DFT results

La4Pt3 [I-43d]
functional: GGA-PBE
formation energy: -1.0 eV/atom

Ce2O2Sb [I4/mmm, No. 139]
functional: r²SCAN
formation energy: -2.9 eV/atom

CI2La2 [P-3m1, No. 164]
functional: GGA-PBE
formation energy: -0.9 eV/atom

MgSn3 [Pm-3m, No. 221]
functional: GGA-PBE
formation energy: 0.0 eV/atom